{"compound": "Ag3CuSe2", "space_group": "#214", "method": "r²SCAN", "field gradient Vzz (Ag) [×10²¹ V/m²]": 3.75, "field gradient's asymmetry (Ag)": 0.74, "field gradient Vzz (Cu) [×10²¹ V/m²]": -6.96, "field gradient's asymmetry (Cu)": 0.00, "quadrupole coupling size (Cu) [MHz]": 37.0, "highest NQR line (Cu) [MHz]": 18.5}
{"compound": "Ag2CeCl8Pb", "space_group": "#10", "method": "r2SCAN+rVV10", "field gradient Vzz (Ag) [×10²¹ V/m²]": 3.38, "field gradient's asymmetry (Ag)": 0.42, "field gradient Vzz (Pb) [×10²¹ V/m²]": -26.9, "field gradient's asymmetry (Pb)": 0.42}
{"compound": "S5Sc6Zn", "space_group": "#12", "method": "r²SCAN", "field gradient Vzz (Zn) [×10²¹ V/m²]": 0.42, "field gradient's asymmetry (Zn)": 0.34, "quadrupole coupling size (Zn) [MHz]": 1.25, "highest NQR line (Zn) [MHz]": 0.368}
{"compound": "Sr(ClO4)2·4H2O", "space_group": "#2", "method": "r2SCAN+rVV10", "field gradient Vzz (Sr) [×10²¹ V/m²]": 4.85, "field gradient's asymmetry (Sr)": 0.37, "quadrupole coupling size (Sr) [MHz]": 35.8, "highest NQR line (Sr) [MHz]": 5.89}
{"compound": "Cs5Pb8Tl", "space_group": "#166", "method": "r²SCAN", "field gradient Vzz (Tl) [×10²¹ V/m²]": -24.6, "field gradient's asymmetry (Tl)": 0.00}
{"compound": "InNiTm", "space_group": "#189", "method": "r²SCAN", "field gradient Vzz (In) [×10²¹ V/m²]": -4.41, "field gradient's asymmetry (In)": 0.70, "quadrupole coupling size (In) [MHz]": 82.3, "highest NQR line (In) [MHz]": 13.1}
{"compound": "La13Mg2", "space_group": "P-1", "method": "r²SCAN", "field gradient Vzz (Mg) [×10²¹ V/m²]": -0.27, "field gradient's asymmetry (Mg)": 0.94, "quadrupole coupling size (Mg) [MHz]": 1.30, "highest NQR line (Mg) [MHz]": 0.346}
{"compound": "Cl12Mg3Rb4Sn", "space_group": "#229", "method": "r2SCAN+rVV10", "field gradient Vzz (Rb) [×10²¹ V/m²]": 1.25, "field gradient's asymmetry (Rb)": 0.00, "quadrupole coupling size (Rb) [MHz]": 4.05, "highest NQR line (Rb) [MHz]": 2.02, "field gradient Vzz (Mg) [×10²¹ V/m²]": -1.15, "field gradient's asymmetry (Mg)": 0.00}